When Mn₃Ta₇O₂₀ (Cmmm, orthorhombic) is calculated with r2SCAN, the shear modulus G is 89 GPa and the tensile modulus is 234 GPa.